[HISS] Ga₃AlP₂As₂ [Cmm2, orthorhombic], Ga(As) (q = 0), 32-atom supercell (remark: doubtful: the moment doesn't fit the electron count, so bands are partly filled on this k-mesh): calculated largest spacing between adjacent energy levels near the Fermi level = 0.608 eV, calculated highest occupied to lowest unoccupied eigenvalue gap = 0.000 eV, total spin magnetic moment of the cell = 0.744 μ_B, largest atomic spin magnetic moment = 0.118 μ_B